orthorhombic CaVO₃, (1 0 0) surface, thickness t = 8.0 Å by DFT-HSE06 → maximum local spin moment 0.972 μB
Ca₃Mn₆SI₁₇ (No. 8) by DFT (LDA) → maximum local spin moment 4.437 μB
CaCr2Se4 (P2/m) by WC → maximum local spin moment 3.032 μB
Li₅RuO₄ (No. 12) by HSE03 → maximum local spin moment 2.346 μB
cesium uranyl chloride (Cs₂UO₂Cl₄) (No. 12), N_O center, dopant: N, 12.5% by DFT-r2SCAN (remark: doubtful: differences from other cells or methods may come from unequal k-meshes, smearings or other settings) → maximum local spin moment 0.414 μB
Cs₂MnCl₆ (No. 225) by PBEsol+SOC → maximum local spin moment 2.871 μB, maximum absolute local orbital moment 0.001 μB
HfVO₄ (No. 13), (0 1 0) surface, thickness t = 10.2 Å by r²SCAN+D3(BJ)-ATM → maximum local spin moment 0.862 μB
scheelite-type YVO4 (I41/a), Ir substituting for V, 25% Ir by DFT-HSE06 (remark: doubtful) → maximum local spin moment 0.935 μB